DFT results

r2SCAN solubilities by mass action, with pair-diffusion equations predicts that P-doped Ge (30 nm, 4×10²⁰ cm⁻³) on Ga-doped Ge (1×10¹⁷ cm⁻³) annealed for 10 s at 800 °C has an active dopant at the surface of 7.37 10¹⁹ cm⁻³.